Computed values

Crystal & Space group & System & Method & Remark & Result \\
\hline
tetragonal Al3Os2 & I4/mmm & N substituting for Al in an off-center position, Wyckoff position 4e (Al) & r²SCAN & another form has nearly the same energy & Ω_rel (supercell size: 245 sites) -2.2 Å^3; separation between the defect atom and its nearest Al neighbour 1.95 angstrom; distance of the N defect atom from the centre of its site 1.11 angstrom; Bader charge of the N defect atom -1.40 e \\
pristine Cu(111) compared to a-HfO2 with a surface OH density of 6.7 per nm² & - & initial uptake of (cyclopentadienyl)tris(dimethylamido)hafnium with no inhibitor, partial pressure of the precursor: 10 Pa & transition-state theory on optB88-vdW//r²SCAN+rVV10 (no better than guessing on published processes) & r2SCAN+rVV10 missed its lab check on sticking probabilities; first steps on ideal surfaces, not a film's selectivity; one patch of a glass that a learned potential made; this approach missed its lab check on selectivity; uptake on Cu(111) may be too high & log10 of the relative uptake rate on Cu(111) versus HfO2 at 150 °C -0.1; log10 of the relative uptake rate on Cu(111) versus HfO2 at 250 °C -0.8; log10 of the relative uptake rate on Cu(111) versus HfO2 at 350 °C -1.6 \\
single Ir adatom at a close-packed step of fcc Co(100) & - & - & transition-state theory on r²SCAN+rVV10 with RPBE's prefactor & this method missed its lab check on barriers; the adatom is metastable, as it's lower once it enters or rearranges the surface; the prefactor is assumed, and may be tenfold off & exchange rate per path for step descent at 25 °C 1.4 s⁻¹; exchange rate per path for step descent at 100 °C 410 s⁻¹; exchange rate per path for step descent at 250 °C 250000 s⁻¹; exchange rate per path for step descent at 400 °C 8.9e+06 s⁻¹ \\
substitutional Ta atom in the top layer of Nb(110) & - & - & rev-vdW-DF2 & - & height h of Ta above the top atoms of the bare surface -0.02 angstrom; distance of Ta from the ideal lattice position 0.02 angstrom; shortest Ta–Nb distance 2.78 angstrom; net Bader charge of Ta -0.17 e; maximum host-atom displacement 0.03 angstrom \\